crystal & space group & system & method & remark & result \\
\hline
Ta₂LaN₄ & No. 63 & Hf replacing La (Hf_La), 1 in 6 & DFT-PBEsol & - & density of states within about 0.4 eV of the Fermi level 0.186 states/eV per atom \\
MnCo5Zn2 & I4/mmm & (100) surface, 4.0 Å film & DFT-HSE06 & doubtful: it includes the strain energy of another functional's geometry & surface energy 1.27 J/m2 \\
HMnOCl & No. 36 & neutral Mn-on-Cl antisite (Mn_Cl), 32-atom cell & DFT-PBEsol & - & net spin moment of the cell 4 μB; largest spin moment on one atom 4.209 μB \\
TaLa₃O₇ & No. 2 & Cl replacing O (Cl_O) (site 6 of 7), 1 in 28 & r2SCAN+D3(BJ) & - & net spin moment of the cell 1 μB; largest spin moment on one atom 0.318 μB \\
La₂MgBaO₅ & No. 71 & neutral La vacancy (V_La), 45-atom cell & PBEsol+D3(BJ) & - & net spin moment of the cell 3 μB; largest spin moment on one atom 0.477 μB \\
Cu₂Pd₃ & No. 12 & - & DFT-PBEsol & - & volume 13.4 Å³/atom \\
NiCr₄V₅ (110) surface & No. 123 & 6.1 Å film & BLYP & doubtful: it includes the strain energy of another functional's geometry & surface energy 2.34 J/m2 \\
Ni₇Co & No. 187 & Al replacing Ni (Al_Ni) (site 1 of 3), 1 in 21 & PET-OMat-S (machine-learned potential) & - & substitution energy -1.61 eV \\
Sn5Se6 & C2/m & - & DFT-HSE06 & - & density of states within about 0.4 eV of the Fermi level 0.335 states/eV per atom \\
Y₈Sb₃PTe₄ & No. 166 & Bi replacing Sb (Bi_Sb), 1 in 6 & DFT-r2SCAN & - & lattice constant a 8.665 Å; lattice constant c 21.37 Å; mean distance from the doped site to its 6 nearest neighbours 3.070 Å; change in volume per atom 0.381 % \\
GeSSe & No. 25 & 2D slab, 1 layer & DFT (LDA) & doubtful & electron affinity 4.17 eV \\
CoMgAs (010) surface & No. 62 & 7.9 Å film & DFT (LDA) & - & density of states within about 0.2 eV of the Fermi level 0.695 states/eV per atom \\
Mo₃B₂ & No. 127 & - & DFT-PBEsol & - & density of states within about 0.4 eV of the Fermi level 0.513 states/eV per atom \\
MoW₆Ta₅ & No. 71 & - & EAM (force field) & - & volume 16.6 Å³/atom \\
Ru₂Cr (100) surface & No. 62 & 5.1 Å film & r2SCAN+rVV10 & doubtful: it includes the strain energy of another functional's geometry & surface energy 3.34 J/m2 \\
chalcopyrite ZnGeSb₂ & - & - & MACE-MPA-0 (machine-learned potential) & - & volume 29.4 Å³/atom \\